First-principles data

crystal; symmetry; system; theory; remark; E_vac − E_VBM [eV]; lab value
Sc2GaAlN4; C2/m; (010) surface, 6.1 Å film; hybrid DFT (HSE06); -; 4.56; -
SiGe; P4122; (001)-oriented surface, 6.9 Å film, hydrogen-capped; DFT (LDA); -; 5.20; -
Zr3SSe5; P31m; sheet, 2 layers; HSEsol; doubtful; 6.32; -
GaInAg2Se2Te2; C2; (100)-oriented surface, 12.5 Å film; r²SCAN+D4; -; 5.53; -
RuPS; P21/c; (100)-oriented surface, 16.0 Å film; DFT-PBEsol; -; 5.27; -
AgCl; P42/mnm; (110)-oriented surface, 22.5 Å film; HISS; doubtful: the cells may differ in a second way, such as a distortion that only some of them made, so their differences needn't come from the stated change; 7.41; AgCl (Fm-3m): ionisation energy 6 eV (photoemission threshold)
GaAgP2Se6; P-31c; nanosheet, 2 layers; rev-vdW-DF2; -; 5.56; -
VNbO5; P21/m; (010)-oriented surface, 9.2 Å film; hybrid DFT (HSE06); -; 7.68; -
HfPbO3; C2/m; (110)-oriented surface, 11.2 Å film; DFT-PBEsol; -; 5.05; -
Mg2Ta2O7; P-1; (010) surface, 15.4 Å film; DFT (r2SCAN); -; 7.05; -
BiCuCa; P-62m; (10-10)-oriented surface, 6.2 Å film; hybrid DFT (HSE06); -; 3.11; -
RbAuC2; P4/mmm; (110) surface, 15.8 Å film; DFT (LDA); -; 4.92; -
CaSr4O5; I4/m; (110)-oriented surface, 16.9 Å film; DFT-PBEsol; -; 3.46; -
Al5PAsSb3; R3m; (11-20)-oriented surface, 4.2 Å film; HSE12; -; 6.00; -
K2CsBr3; Immm; (010)-oriented surface, 13.7 Å film; DFT-PBEsol; -; 5.83; -
InSrN; P4/nmm; (100)-oriented surface, 7.7 Å film; DFT (r2SCAN); -; 3.10; -